BaRu2As2 (space group Fddd) was studied in DFT (r2SCAN), where its V/N equals 21.4 A^3/atom. LaNbO4 (space group I41/a) was studied in hybrid DFT (HSE06), where its magnetization M equals 0.00 μ_B/atom. Within DFT (r2SCAN), LuCaSi2 (space group No. 11) is found to have a bulk modulus K of 77 GPa. Within DFT (r2SCAN), MoKO3 (space group No. 221) (remark: the magnetic order is undecided) is found to have a magnetic energy difference ΔE = E_other − EFM (lowest-energy other order) of 0.0 meV per magnetic atom. Within a search for hops corrected in HSE06 (with a learned potential, which alone relaxed some or all structures), CaFe2O4-type In2SrO4 is found to have a copper interstitial migration energy along the most favorable pathway (HSE06) of 0.52 eV. V4TiO12 (space group No. 148) was studied in r2SCAN+U, where its magnetization M equals 0.00 μ_B/atom. Within DFT (r2SCAN), Ti2CuBiSr2O9 (space group No. 9) is found to have a formation energy from the elements of -2.58 eV per atom. Mo2Mg3F12 (space group No. 113) was studied in DFT (r2SCAN), where its G equals 24 GPa and its Young's modulus E equals 66 GPa. Within DFT (r2SCAN), Mg2Sn5Te8 (space group P-3m1) is found to have a V/N of 33.5 A^3/atom. BiRu4Ti2Sc (space group No. 139) was studied in DFT (PBEsol), where its magnetization M equals 0.00 μ_B/atom. Within r2SCANh, Au2Cd2O7 (space group No. 227) is found to have a magnetization M of 0.00 μ_B/atom. Within DFT (r2SCAN), the (21-34) surface of Ca3PtO6 (space group R-3) is found to have a surface formation energy of 1.08 J/m2.